Simulation summary

the reaction Ru(CH2CHCH2)2(cod)* → Ru(cyclo[CCH2CH2CHCHCH2CH2CH])(CH2CHCH2)2* + H* on Ru(0001), cod: 1,5-cyclooctadiene by harmonic transition-state theory on optB88-vdW//rev-vdW-DF2 (remark: the same calculation in rev-vdW-DF2 missed its lab check on barriers; it probably has a faster way to split) → base-10 logarithm of the forward reaction rate constant in s⁻¹ at 200 °C 5.8, base-10 logarithm of the forward reaction rate constant in s⁻¹ at 300 °C 7.1, base-10 logarithm of the forward reaction rate constant in s⁻¹ at 400 °C 8.0, base-10 logarithm of the per-site reverse rate constant in s⁻¹ at 300 °C and unit coverages -12.2, log10 of the reaction probability per gas-surface collision at 300 °C 0.0
the reaction MoO(acac)2* → MoO(acac)* + acac* on Mo(110), acac: acetylacetonate by harmonic transition-state theory on RPBE//rev-vdW-DF2 (remark: the barrier may be far too high, as the path may not begin at the reactant's lowest pose) → base-10 logarithm of the forward reaction rate constant in s⁻¹ at 200 °C 11.1, base-10 logarithm of the forward reaction rate constant in s⁻¹ at 300 °C 11.6, base-10 logarithm of the forward reaction rate constant in s⁻¹ at 400 °C 12.0, base-10 logarithm of the per-site reverse rate constant in s⁻¹ at 300 °C and unit coverages 0.6